formula	symmetry	functional	result	experiment
double perovskite tricalcium tungstate	-	r²SCAN	density 5.18 g/cm³; energy above competing phases 9 meV/atom; cohesive energy 6.18 eV/atom	-
Sc2NiS	R-3m	r²SCAN	density 4.24 g/cm³; energy above competing phases 175 meV/atom; cohesive energy 5.04 eV/atom; states at Fermi level 0.71 per eV per atom	-
Au6 O1 Rb12	R-3	r2SCAN+rVV10	density 4.50 g/cm³; energy above competing phases 68 meV/atom; cohesive energy 2.15 eV/atom; states at Fermi level 0.67 per eV per atom	-
Ca1 Cu1 Si2	P21/m	r²SCAN	density 3.78 g/cm³; energy above competing phases 34 meV/atom; cohesive energy 4.26 eV/atom; states at Fermi level 0.18 per eV per atom	-
Ba1 O5 Pd1 Y2	P4/mbm	r²SCAN	density 6.68 g/cm³; energy above competing phases 5 meV/atom; cohesive energy 6.13 eV/atom	-
SrMg9Al3	C2/m	r²SCAN	density 2.20 g/cm³; energy above competing phases 19 meV/atom; cohesive energy 2.22 eV/atom; states at Fermi level 0.37 per eV per atom	-
CdAsP	I212121	r²SCAN	density 5.07 g/cm³; energy above competing phases 30 meV/atom; cohesive energy 2.59 eV/atom	-
orthorhombic yttrium monoaluminate	-	r²SCAN	density 5.35 g/cm³; energy above competing phases -2 meV/atom; cohesive energy 6.88 eV/atom	density 5.35 g/cm³ (perovskite, from unit-cell volume)
Y2Se	R-3m	r²SCAN	density 5.06 g/cm³; energy above competing phases 60 meV/atom; cohesive energy 4.88 eV/atom; states at Fermi level 0.64 per eV per atom	-
CaNiSn3	I4mm	r²SCAN	density 6.36 g/cm³; energy above competing phases 54 meV/atom; cohesive energy 3.64 eV/atom; states at Fermi level 0.32 per eV per atom	-
NiPtSi2	P21/m	r²SCAN	density 9.51 g/cm³; energy above competing phases -7 meV/atom; cohesive energy 5.51 eV/atom; states at Fermi level 0.34 per eV per atom	-
Cd1 O4 Ra3	R-3c	r²SCAN	density 8.35 g/cm³; energy above competing phases 51 meV/atom; cohesive energy 4.29 eV/atom	-
Dy1 K3 O8 V2	P-3m1	r²SCAN	density 3.71 g/cm³; energy above competing phases 6 meV/atom	-
RbOs2O6	Fd-3m	r²SCAN	density 7.22 g/cm³; energy above competing phases -27 meV/atom; cohesive energy 5.12 eV/atom; states at Fermi level 0.25 per eV per atom	-
hcp Sc	P63/mmc	r²SCAN	density 2.99 g/cm³; energy above competing phases 0 meV/atom; cohesive energy 4.03 eV/atom; states at Fermi level 0.84 per eV per atom	density 2.99 g/cm³ (hexagonal, 298 K), cohesive energy 378 kJ/mol (heat of sublimation)
hexagonal gallium monosulfide	-	r2SCAN+rVV10	density 3.91 g/cm³; energy above competing phases -93 meV/atom; cohesive energy 3.81 eV/atom	density 3.86 g/cm³ (298 K)